DFT results

Calculations on V₃Se₄ (P-1) (-0.75% uniaxial deformation along [001]) with r²SCAN (remark: doubtful: it relaxed to a cell whose proportions differ from the given one's by over 8%) yield a highest spin moment of any atom of 2.368 Bohr magnetons, a total energy per atom referenced to zero strain of 0.505 meV per atom and a longitudinal stress in uniaxial tension (+) or compression (−) of -0.981 GPa. With SG4, we obtain for MgTaBi (P4/nmm) a frequency of the lowest Γ-point optical mode (negative values denote imaginary frequencies) of 37.79 cm⁻¹. Calculations on Zr₃Pd₂Si₃ (Cmcm) (in the Zr₃Co₂Si₃ lattice) with r²SCAN yield an average distance from each atom to its closest neighbor of 2.469 angstrom and an avg. NN distance at the Pd site (4 neighbors) of 2.393 angstrom. With rVV10, we obtain for C₆H₁₆Al₂Cl₄N₂ (P-1) (pressure: 1 GPa) an effective mass of electrons of 0.97 m0. Calculations on TaMo₃O₈ (R-3) with SevenNet-0 (machine-learned potential) yield a frequency of the lowest Γ-point optical mode (negative values denote imaginary frequencies) of -284.0 cm⁻¹. Calculations on CaCuSbTe₃ (P2₁/m) with MACE-MPA-0 (machine-learned potential) (remark: doubtful: it relaxed to a cell whose proportions differ from the given one's by over 8%; without LO-TO splitting) yield a highest phonon wavenumber at q = 0 (without LO–TO splitting) of 162 cm⁻¹. Calculations on MgLaCu2 (Fm-3m) with HISS yield a computed E_gap of 0.00 eV. Calculations on TiW₂S₂Se₄ (P3m1) with LDA yield a density of states within about 0.2 eV of the Fermi energy of 0.263 states/eV per atom.